Simulation summary

r²SCAN run on initially bare Al(111), then modified (added H: 1.2 per nm²), recoil ejection of AlH from the surface, kick along the outward normal to the group AlH as a whole, which has 9 Al-Al and 2 H-Al bonds to the surface and whose Al lies 0.86 Å below the highest atom, 0.83 nm² cell at 0 K finished: mean Al-Al anchoring bond length, pre-kick = 2.85 Å, pre-kick mean H-Al bond length to the surface = 1.89 Å, sum of Bader charges over the group's atoms prior to recoil = -0.66 e, Bader charge on the kicked Al atom before the kick = 0.32 e, average net atomic charge (Bader) per Al atom bonded to it before the recoil is applied = 0.08 e